Cu interstitial at the (11-21) twin boundary in WC-type TaN (areal solute density 1/0.66 nm⁻²) was studied in DFT-r2SCAN (remark: not checked against measurements; the host has moments that may be an artifact), where its Δ(2γ_int) per solute atom in the Rice-Wang model, solute at its most stable site on either fracture surface (negative = embrittling) equals -3.99 eV, its change in work of separation per unit area (solute at its most stable site on either fracture surface) equals -0.97 J m⁻² and its energy to transfer the solute from an interstitial site in bulk TaN to its most stable site on either fracture surface equals -7.62 eV.

Within DFT-PBEsol, the Zr-doped (10-13)[1-210] symmetric tilt GB in hcp Ru (areal solute density 1/0.67 nm⁻²) (remark: only its sign in r2SCAN was checked against measurements) is found to have a Δ(2γ_int) per solute atom in the Rice-Wang model, solute at its most stable site on either fracture surface (negative = embrittling) of -0.78 eV.

Within DFT-PBEsol, interfacial Nb in the Rh(111)/Si3N4(0001) coincidence interface (beta polymorph of Si3N4) (areal solute density 1/1.56 nm⁻², commensurate 25:3 surface cells, θ = 30°, ε(Si3N4) = 2%, 2%) (remark: the same calculation in r2SCAN missed its lab check; an idealized interface, with no sites tried inside the Si3N4; the fracture surfaces are metastable) is found to have a Rice-Wang change in work of separation per solute atom, solute on the Rh fracture surface (negative if embrittling) of 0.10 eV.

an P atom replacing Si at the coincident-lattice interface between tetragonal WSi2(110) and the Si-terminated (111) face of 3C-SiC (areal solute density 1/0.71 nm⁻², commensurate 4:9 surface cells, θ = 0.2°, ε(SiC) = -1.7%, -2.5%) was studied in DFT-r2SCAN (remark: this method missed its lab check; an idealized interface, with no sites tried inside the SiC), where its Rice-Wang change in work of separation per solute atom, solute on the WSi2 fracture surface (negative if embrittling) equals 0.51 eV and its solute effect on work of separation, ΔW_sep per unit area, solute on the WSi2 cleavage surface equals 0.12 J m⁻².

Zr solute atom at the [001] symmetric tilt Σ5 (210) grain boundary in face-centred cubic Rh (areal solute density 1/0.81 nm⁻²) was studied in DFT-PBEsol (remark: only its sign in r2SCAN was checked against measurements), where its Δ(2γ_int) per solute atom in the Rice-Wang model, solute at its most stable site on either fracture surface (negative = embrittling) equals 0.02 eV.

Cu at a Si site of the coincidence interface joining the (110) face of tetragonal MoSi2 to the (110) face of bcc Ta (area per solute 1.06 nm², surface cell ratio 3:7, relative rotation 24.7°, residual Ta strain 1.4% / -3.1%) was studied in DFT-r2SCAN (remark: this method missed its lab check; an idealized interface, with no sites tried inside the Ta; the conductor would break within itself first), where its Rice-Wang change in work of separation per solute atom, solute on the MoSi2 fracture surface (negative if embrittling) equals -0.69 eV and its solute effect on work of separation, ΔW_sep per unit area, solute on the MoSi2 cleavage surface equals -0.10 J m⁻².

Within rev-vdW-DF2, the Ru(0001)/double-layer graphene coincidence interface containing P (area per solute 0.82 nm², commensurate at 13:16 surface cells, twist angle of 13.9°, in-plane strains of -1% and -1% in the graphene) (remark: the same calculation in r2SCAN missed its lab check; an idealized interface, with no sites tried inside the graphene) is found to have a strengthening/embrittling energy per solute atom in the Rice-Wang model (solute on the cleaved graphene face, embrittling when negative) of 4.88 eV.

Within DFT-r2SCAN, the W_Ti substitutional defect at the coherent heterointerface of C54 TiSi2(001) and α-quartz SiO2(0001) (O-terminated) (1 solute atom/0.59 nm², supercell matching 1:1 surface cells, rotation θ = 0.1°, ε(SiO2) = -2.9%, -3.4%, with a < b < c) (remark: this method missed its lab check; an idealized interface, with no sites tried inside the SiO2; the host has moments that may be an artifact; the conductor would break within itself first; the fracture surfaces are metastable; the bare oxygen-rich face may have a lower form) is found to have a Rice-Wang change in work of separation per solute atom, solute on the TiSi2 fracture surface (negative if embrittling) of -0.20 eV and a solute effect on work of separation, ΔW_sep per unit area, solute on the TiSi2 cleavage surface of -0.05 J m⁻².